Simulation summary

compound; space group; case; theory; result
Cs2SiF6; Fm-3m; +2% biaxial strain in the (111) plane; evGW0@PBEsol; theoretical minimum direct energy gap 11.37 eV
ILaO₄Y₂; P4/mmm, #123; -; MACE-MPA-0 (machine-learned potential); atomic volume 19.4 Å^3/atom
CuMg₄O₅; I4/m, #87; -; r²SCAN; magnetic moment per atom 0.10 Bohr magnetons per atom
Bi₂Sb₂Sc₂Se₉; Cm, #8; -; r²SCAN+D3(BJ); ΔHf -0.88 eV/atom
MoSe₃Te₃W₂; P3m1, #156; -; rev-vdW-DF2; average DOS within approximately ±0.2 eV of the Fermi level 0.368 states/eV per atom
lanthanum lutetium oxide; Imma, #74; -; MACE-MPA-0 (machine-learned potential); K0 135 GPa
AsBa₂CaN; P4/mmm, #123; lattice parameters set to Sr₂CaNAs values; r²SCAN; "average nearest-neighbor distance ⟨dNN⟩ 2.673 Å; Ba-site bond length averaged over the 2 nearest neighbours 2.549 Å"
Cd₄S₃Te₃Zn₂; Cm, #8; (001) plane strained biaxially by -1%; HSE06; theoretical band gap 0.99 eV